double perovskite Ba₂CdO₆W, neutral Va_O, 30-atom cell by DFT-r2SCAN (remark: doubtful: the result may have an error that comes from the set-up or the analysis) => mean outward shift of the defect site's first shell of neighbours 0.036 Å
In6Al2P5As3 (P1), neutral As vacancy (next to 1 Al and 3 In), 32-atom cell by DFT-r2SCAN => mean outward shift of the defect site's first shell of neighbours -0.230 Å, largest shift of a host atom 0.689 Å
Cd₄MnSe₄Te (I4̄, no. 82), neutral Va_Se, 30-atom cell by DFT-HSE06 => mean outward shift of the defect site's first shell of neighbours -0.275 Å, largest shift of a host atom 0.659 Å
AgMnPd₁₄ (P4/mmm, no. 123), neutral Ag_Pd (site 2 of 5), 32-atom cell by DFT-r2SCAN => mean outward shift of the defect site's first shell of neighbours 0.015 Å, largest shift of a host atom 0.027 Å
AlInLa (Pnma, no. 62), neutral In_La, 24-atom cell by DFT-r2SCAN => mean outward shift of the defect site's first shell of neighbours 0.000 Å, largest shift of a host atom 0.150 Å
Fe4CoGe2 (R-3m), neutral Ge vacancy, 28-atom cell by DFT-r2SCAN => mean outward shift of the defect site's first shell of neighbours -0.046 Å, largest shift of a host atom 0.219 Å
InAl3P4 (Pc), neutral P vacancy (site 3 of 4), 32-atom cell by DFT-HSE06 => mean outward shift of the defect site's first shell of neighbours -0.127 Å, largest shift of a host atom 0.712 Å
AlGa₂Zr (I4̄m2, no. 119), neutral Zr_Al, 36-atom cell by DFT-r2SCAN => mean outward shift of the defect site's first shell of neighbours 0.053 Å, largest shift of a host atom 0.093 Å